First-principles data

r2SCAN+D4 gives WTe2 (space group Pnma, no. 62) an exfoliation energy normalised by in-plane area of 18.3 meV/Å².
optB86b-vdW gives AuPS4 (space group C2, no. 5) an exfoliation energy normalised by in-plane area of 16.8 meV/Å².
vdW-DF-cx gives YHCl (space group R-3m, no. 166) an exfoliation energy normalised by in-plane area of 15.2 meV/Å².
r2SCAN+D4 predicts that AlGeSe (space group R-3m, no. 166) has an exfoliation energy normalised by in-plane area of 12.0 meV/Å².